DFT results

## NbCo2Ni2Ag in No. 44
PBEsol+DMFT results
calculated band gap: 0.00 eV

## Cd5Se3Te2 in No. 119, (100) surface plane, 4.4-Å-thick slab
DFT-PBEsol results
surface energy: 0.26 J/m²

## PtCu2 in No. 141, (110) surface plane, 7.8-Å-thick slab
DFT-PBEsol results
work function: 4.92 eV

## IrN2 in P21/c, Sb substituting for Ir, 1 in 16
hybrid DFT (HSE06) results
calculated widest gap near the Fermi level: 0.805 eV
calculated gap between filled and empty levels: 0.805 eV